We ran DD-r2SCAN on the v_O–N_O complex in monoclinic HfO2 (most stable configuration of each charge state) (remark: not checked against measurements) and found that its relaxation volume (charge state +1, electron reservoir at the VBM) is 0.8 Å3, its relaxation volume in charge state +1 with the Fermi level at the conduction band minimum is 2.1 Å3, its ∂E^f/∂ε_biax, (001) plane, tensile ε > 0, q = +1, E_F = VBM is 19 meV/% and its slope of defect formation energy vs. tensile strain, uniaxial stress along [100], charge +1, Fermi level at the valence band edge is 14 meV/%.
We ran DD-r2SCAN on the In_Si–B_Si complex in diamond cubic Si (most stable configuration of each charge state) (remark: the spin is unsure) and found that its V_rel (q = 0) is -3.6 Å3, its slope of the defect formation energy versus biaxial strain in the (001) plane (tensile positive) for charge state 0 is 28 meV/%, its minimum ∂E_form/∂ε over orientations, uniaxial tension along [110] with lateral relaxation, charge state 0 is -23 meV/% and its strain sensitivity of the defect formation energy under [110] uniaxial tensile stress, signed maximum over orientations (q = 0) is 49 meV/%.
When S_Si at the (4,1) SF on (0001) in SiC [P6_3mc] (4H polytype, Zhdanov notation read towards the Si face, charge state 0) is calculated with r2SCAN (VASP), the relaxation volume Ω_rel in the bulk-like region distant from the fault is 3.9 Å3.